DFT results

Q: What does PET-OMat-S (machine-learned potential) give for CsB2C6 (Amm2) (uniaxial strain ε = +1.6% along [010])?
A: The elastic strain energy is 4.422 meV per atom and the uniaxial tensile stress (negative in compression) is 5.641 GPa.

Task: estimate the DFT (PBEsol) result for RuBiO3 (R3c) (5 GPa).
Answer: unit-cell parameter a 5.700 Å, c lattice constant 12.24 Å, density ρ 10.36 g/cm^3, average nearest-neighbor distance ⟨dNN⟩ 2.082 Å and mean distance d_avg of the 6 nearest atoms from the Ru site 2.029 Å

Task: estimate the DFT (LDA) result for α-cristobalite SiO2 (P4_32_12) ([001]–[100] shear strain: +4.5%).
Answer: average nearest-neighbor distance ⟨dNN⟩ 1.611 Å, smallest first-neighbour distance of silicon 1.607 Å and distance from silicon to the furthest atom in its first coordination sphere 1.622 Å

Q: What does DFT (PBEsol) give for rutile NbO2 (P42/mnm)?
A: The density ρ is 5.934 g/cm^3, the average nearest-neighbor distance ⟨dNN⟩ is 2.010 Å, the unit-cell parameter a is 4.925 Å, the c lattice constant is 2.882 Å and the mean distance d_avg of the 6 nearest atoms from the Nb site is 2.043 Å.
Measurements on it find a density of 5.9 g/cm³ (rutile type) and a = 4.846, c = 3.031 Å (rutile, high-temperature form).

Q: What does DFT (PBEsol) give for GaBP2 (R3m) (biaxial ε∥ = -3%, (0001) plane)?
A: The minimum optical phonon frequency ω_min at the Γ point (imaginary modes negative) is 119.5 cm^-1.

Q: What does DFT (PBE) give for Li8GeO6 (R-3) (fixed Li8SnO6 cell)?
A: The CBM effective mass is 0.57 m_0.

Task: estimate the PBE+D3(BJ) result for Sn3CuO4 (P4mm) (biaxial ε∥ = -1.6%, (001) plane).
Answer: D(E) averaged from about 0.2 eV below to about 0.2 eV above EF 0.207 states/eV per atom, elastic strain energy 5.436 meV per atom and average in-plane normal stress (+ tensile, − compressive) -3.280 GPa

Q: What does SevenNet-0 (machine-learned potential) give for GeScSbSe2Te2 (I-4m2) (uniaxial strain ε = +1.2% along [001])?
A: The cell volume per atom is 29.0 Å^3/atom.

Q: What does DFT (PBE) give for Ti2CaSrO6 (P4/mmm)?
A: The unit-cell parameter a is 5.536 Å, the c lattice constant is 3.912 Å, the density ρ is 4.424 g/cm^3 and the average nearest-neighbor distance ⟨dNN⟩ is 2.118 Å.

Q: What does DFT (LDA) give for ZnAl (Pm-3m) (on the lattice of ZnRh)?
A: The D(E) averaged from about 0.2 eV below to about 0.2 eV above EF is 0.302 states/eV per atom, the Fermi velocity averaged over the Fermi surface is 16.19 10⁵ m/s, the elastic tensor component C11 is 131.7 GPa, the elastic tensor component C12 is 188.5 GPa and the elastic tensor component C44 is 76.00 GPa.

Task: estimate the PET-OMat-S (machine-learned potential) result for ZnCd2Se2Te (Immm).
Answer: Voigt–Reuss–Hill shear modulus 22.19 GPa and Hill-averaged Young's modulus 58.73 GPa

Task: estimate the DFT (PBEsol) result for tetragonal Ru2Si3 (+1.5% biaxial strain in (001), no Poisson relaxation).
Answer: hole conductivity effective mass (directional harmonic mean) 0.392 m_0 and average in-plane normal stress (+ tensile, − compressive) 7.292 GPa
In experiments on unstrained Ru2Si3 (orthorhombic, Pbcn), the hole mass is 7.5 m_e (Hall mobility and Seebeck).